## Ba₂CuMn(P₂O₇)₂ (P1, #1)
r²SCAN+U results
mean spins with what they induce (Cu): 1 μB
mean spins with what they induce (Mn): 5 μB

## palladium platinum fluoride (PdPtF₆) (P2₁/c, #14)
DFT-r2SCAN results
mean spins with what they induce (Pd): 2 μB